Calculated properties

Hf(NH$_{2}$)Br* dissociation to Hf(NH$_{2}$)* + Br* on the HfN(100) surface exposing both Hf and N by harmonic transition-state theory on optB88-vdW//rev-vdW-DF2 (remark: the same calculation in rev-vdW-DF2 missed its lab check on barriers; the program warned about an electronic state) => log10(k$_{f}$/s⁻¹) at 200 °C 2.7, log10(k$_{f}$/s⁻¹) at 300 °C 4.4, log10(k$_{f}$/s⁻¹) at 400 °C 5.6, log10 of the reverse rate constant in s⁻¹ at 300 °C, per site at unit coverages 12.1
AlH2(Me-amd) adsorbed on Al-terminated RuAl(100), Me-amd: N,N'-dimethylacetamidinate by detailed balance with unit sticking on optB88-vdW//rev-vdW-DF2 (remark: the same calculation in rev-vdW-DF2 missed its lab check on binding energies) => log10 of the desorption rate constant in s⁻¹ at 200 °C -5.6, log10 of the desorption rate constant in s⁻¹ at 300 °C -1.1, log10 of the desorption rate constant in s⁻¹ at 400 °C 2.0
self-supporting (110)-cut sheet of tetragonal anatase (I41/amd) TiO$_{2}$ made up of 6 layers of cations, bare by one-shot HSE06 on r2SCAN+rVV10 orbitals and geometries (remark: not checked against measurements) => surface energy per unit area (mean of both faces) 1.16 J/m^2
4H-SiC(000-1) with bilayer steps and an adsorbed H layer, reaction NH2(g) + H* → NH3(g) (abstraction by a radical) at a surface Si atom at a step's edge, 2.62 nm² cell by ωB97M-V//r2SCAN+rVV10 (remark: not checked against measurements) => adsorption energy of the reactant before it reacts (negative values mean binding) -0.19 eV, reaction energy from separated reactants to separated products -0.82 eV, reaction energy ΔE, separated reactants → adsorbed products (before desorption) -1.05 eV, E$_{des}$ of the gaseous product 0.24 eV
rock salt GaN with Zn on 8.33% of the cation sites and Hf on 8.33% of the cation sites, stress-free, one quasi-random Ga40Zn4Hf4N48 cell by r2SCAN+rVV10 (remark: the same calculation in HSE06 missed its lab check) => theoretical band gap E$_{g}$ (counting any defect levels) 1.31 eV
transformation of H$_{2}$O$_{2}$ plus Si$_{2}$H$_{6}$ into H$_{2}$O plus SiH$_{2}$(OH)(SiH$_{3}$) under aqueous conditions, undissociated molecules at 1 mol/L in pure water, no explicit solvent by ωB97M-V/SMD//B3LYP-D4 (remark: checked against only a few measurements) => reaction free energy at 25 °C -406.1 kJ/mol, ΔE$_{rxn}$ (electronic) -423.4 kJ/mol
pristine W(110), reaction Si2Cl6 → Si(SiCl3)Cl2* + Cl* at a full inhibitor layer of butanethiol (bound by BuSH → C4H9* + S* + ½ H2; 2.7 per nm²), 1.48 nm² cell by rev-vdW-DF2//r2SCAN+rVV10 (remark: not checked against measurements; from a constrained structure, not a true saddle; the true top may be higher) => apparent activation energy relative to the separated reactants -0.06 eV, activation energy E$_{a}$ referenced to the adsorbed state 0.55 eV, E$_{TS}$(inhibited) − E$_{TS}$(uninhibited), each at its best site 0.51 eV
EtOH adsorbed on bare β-Si3N4(0001), coverage 0.67 per nm², intact by RPBE-D3//r2SCAN+rVV10 (remark: not checked against measurements; the surface is metastable, as it has a lower form; at best metastable, as a reacted form is lower in r2SCAN+rVV10) => binding energy to the surface (negative if bound) -0.34 eV
LaF$_{3}$ bulk phase (space group P-3c1), etch reaction LaF3(s) + 2 CH3OH(g) → LaF(OCH3)2(g) + 2 HF(g) by r2SCAN+rVV10 => overall reaction energy per removed atom 5.87 eV
clean Si(001)-2×1, with its top layer of Sb, reaction In (adatom) + Sb (top layer) → In (top layer) + Sb (adatom) (incorporation of an adatom), 2.36 nm² cell by rev-vdW-DF2//r2SCAN+rVV10 (remark: not checked against measurements; includes a rearrangement of the surface) => incorporation energy (negative if favourable) 0.88 eV
the reaction MeCpH* → (MeCp)* + H* on Rh(111), MeCpH: 1-methylcyclopentadiene by r2SCAN+rVV10//rev-vdW-DF2 (remark: the same calculation in rev-vdW-DF2 missed its lab check; the slab's lower magnetic state isn't used) => transition-state energy relative to the adsorbed reactant 0.28 eV, apparent activation energy relative to the gas-phase reactant -2.49 eV
cyclo[C(C(CH$_{3}$)$_{2}$)CHCHC(CH$_{3}$)CHCH]* + O* → cyclo[C(C(CH$_{2}$)(CH$_{3}$))CHCHC(CH$_{3}$)CHCH]* + OH* on Ru(10-11) by harmonic transition-state theory on RPBE//rev-vdW-DF2 => log₁₀(k$_{1}$/s⁻¹), forward step, per site with θ = 1 for each adsorbed reactant, T = 200 °C -0.8, log₁₀(k$_{1}$/s⁻¹), forward step, per site with θ = 1 for each adsorbed reactant, T = 300 °C 1.5, log₁₀(k$_{1}$/s⁻¹), forward step, per site with θ = 1 for each adsorbed reactant, T = 400 °C 3.2, log10 of the reverse rate constant in s⁻¹ at 300 °C, per site at unit coverages 2.4
adsorbed Cu monomer on clean α-Al$_{2}$O$_{3}$(0001) by r2SCAN+rVV10 (remark: this method missed its lab check on metal adatoms) => adatom adsorption energy E$_{ads}$ (gas-phase atom as zero, negative if bound) -1.406 eV
interstitial nitrogen in an a-HfO$_{2}$ stack contacted on both sides by TaN(001) electrodes, 2.1 Å from the electrode's outer plane at interface 1, 8.0×10¹³ per cm² by HSE06 (remark: one site in one model; only its sign was checked against measurements) => shift of the metal/oxide barrier for electrons (positive toward higher effective work function) 0.18 eV
amorphous HfO$_{2}$ film on amorphous InGa$_{3}$Zn$_{2}$O$_{8}$, O vacancy (charge +2; 5.8 Å into the amorphous HfO2 from the interface; nearest its centre are O at 2.1 Å, Hf at 2.2 Å and O at 2.4 Å) in a stack by PBEsol on HSE06 geometries (remark: atoms' shifts narrowly missed their lab check; one small model of the interface) => initial-state contribution to the defect-induced Hf 4f binding-energy shift of an atom 3.9 Å from the defect's center 0.16 eV, initial-state contribution to the defect-induced O 1s binding-energy shift ΔE$_{B}$ of an individual atom 4.0 Å from the defect center (algebraically lower of 2 distinct shifts at that distance) 0.34 eV, defect-induced initial-state O 1s binding-energy shift for one atom 4.0 Å from the defect center (higher-valued of 2 site types at that distance) 0.47 eV
amorphous In-Ga-O with In:Ga = 1:1, O atom (bonded to 1 In and 3 Ga; 2.56 Å from the defect) at interstitial H (charge -1; as H on metal; nearest metals Ga at 1.6 Å, Ga at 2.0 Å, Ga at 2.8 Å, In at 3.2 Å and In at 3.2 Å) by r2SCAN (remark: such values missed their lab check; a learned potential made the glass; usually not the lowest form at this charge) => ¹⁷O C_Q 3.48 MHz, asymmetry parameter η of the electric field gradient tensor 0.73
gas-phase reaction W(CO)5(N2) → W(CO)5 + N2 by CCSD(T)//PBE0-D3(BJ) => bond strength as the dissociation enthalpy at T = 298 K 94.7 kJ/mol
cleavage of iodine from surface-bound SiI$_{3}$N(CH$_{3}$)$_{2}$, with SiI$_{2}$N(CH$_{3}$)$_{2}$ and I both staying adsorbed, on tetragonal WSi$_{2}$(112) terminated by silicon by rev-vdW-DF2 (remark: this method missed its lab check) => transition-state energy relative to the adsorbed reactant 0.17 eV, apparent activation energy relative to the gas-phase reactant -1.04 eV
otherwise H-covered GaN(0001), strained by +3.0% in its plane, reaction CH3* + H* → CH4(g) (recombinative desorption) at two neighbouring top atoms (Ga-CH3 and Ga-H), H on three top atoms in four, 1.11 nm² cell by RPBE//r2SCAN+rVV10 (remark: r2SCAN+rVV10 missed its lab check on barriers) => E$_{a}$ 2.36 eV, E$_{a}$,rev (from adsorbed products) 0.88 eV
Al substituting for one Si atom in the top layer of the Co/Si-terminated CoSi(100) surface by r2SCAN+rVV10 on rescaled rev-vdW-DF2 geometries (remark: the same calculation in rev-vdW-DF2 missed its lab check on pure metals; the slab may have a lower magnetic state; the clean slab may be magnetic) => substitutional formation energy E$_{form}$ (Al supplied by solid aluminum, Si removed to solid silicon) 0.23 eV
otherwise hydrogen-saturated 2×1 silicon (001) surface, band of the rock of SiH3 bonded to Ge (2 modes per cell) at the reacting site after the step SiH3Cl(g) → SiH3* + Cl* (at the two atoms of one dimer (bare Ge and bare Ge)), 2.4 nm² cell by PBEsol (remark: not checked against measurements; the product may have lower forms; rough, from few k-points) => IR band intensity per simulation cell (sum over both field directions parallel to the surface) 5.6 km/mol
amorphous In-Ga-Zn oxide (In:Ga:Zn = 2:1:2), O atom (bonded to 4 In; to 3 In without the defect; 2.79 Å from the defect) at an O vacancy (charge 0; the missing O was bonded to 3 In and 1 Ga; nearest metals Ga at 1.8 Å, In at 2.0 Å, In at 2.4 Å, In at 2.5 Å and Ga at 3.5 Å) by LAK on r2SCAN geometries (remark: such values missed their lab check; a learned potential made the glass) => ¹⁷O C_Q -3.28 MHz
H elimination from cyclo[CH(SiH$_{2}$)CHCHCHCH]* to give cyclo[CH(SiH)CHCHCHCH]* + H* on the Si-terminated (011) face of RhSi in the MnP structure (b < a < c) by r2SCAN+rVV10//rev-vdW-DF2 (remark: not checked against measurements) => surface reaction energy ΔE, each adsorbate in its own cell 0.16 eV
system of two uncharged Hf atoms in free space, lowest electronic state found, spin-unrestricted by scalar-relativistic LDA (remark: unlike r2SCAN's) => net number of unpaired electrons at 0.45 Å 2, net number of unpaired electrons at 1.4 Å 2, net number of unpaired electrons at 1.5 Å 2, net number of unpaired electrons at 1.6 Å 2